First-principles data

At the r2SCAN meta-GGA level, the point defect Hf_Sn in cassiterite (tin(IV) oxide) (charge 0) shows a ⟨q_Bader⟩ over 6 O atoms at 2.1 Å from the defect centre of -1.30 e, a ⟨q_Bader⟩ over 2 Sn atoms at 3.2 Å from the defect centre of 2.58 e, a ⟨q_Bader⟩ over 4 O atoms at 3.6 Å from the defect centre of -1.29 e, a ⟨q_Bader⟩ over 3 Sn atoms at 3.7 Å from the defect centre of 2.58 e and a ⟨q_Bader⟩ over 2 O atoms at 4.7 Å from the defect centre of -1.29 e.

At the B3LYP-D4/C-PCM with no outer waters level, aqueous-phase [W(OH)4(H2O)2] (distorted octahedral, triplet) shows a d_min(W–OH) of 1.959 Å, a maximum W–O bond length to a hydroxide ligand of 2.017 Å, a shortest W–OH2 bond length of 2.243 Å and a W–H2O bond length (max) of 2.294 Å.

According to rev-vdW-DF2, CH3N(C)CH2CH2N(CH)CH3 adsorbed on Al/Co-terminated CoAl(110) has a sum of net atomic Bader charges over the adsorbate of -1.33 e, a work function change upon adsorption at one adsorbate per 0.91 nm² of -1.54 eV and a highest unscaled harmonic adsorbate frequency ω_max of 3033 cm-1.

At the B3LYP-D4/C-PCM with no outer waters level, the aqueous [FeF(H2O)5]⁺ ion (octahedral, quintet) shows an O-H bond distance (most positive H) of 0.971 Å, a vibrational zero-point energy of 319.1 kJ mol⁻¹ and a co-ordination number of the iron centre of 6.